Simulation summary

SrPbTi2O6 in P4mm (P4mm order with 33% unlike pairs) was studied in DFT-PBEsol, where its energy per atom referenced to the I4mm atomic arrangement equals 2.671 meV atom⁻¹.
YScInN3 in Cmcm was studied in LAK (remark: doubtful: it includes the strain energy of another functional's geometry), where its energy per atom referenced to the I4mm atomic arrangement equals -4.304 meV atom⁻¹.
Within DFT-r2SCAN, CoO4SrY in Cmmm (Amm2 order with 67% unlike pairs) (remark: doubtful: it includes the strain energy of another functional's geometry) is found to have an energy per atom referenced to the I4mm atomic arrangement of 48.25 meV atom⁻¹.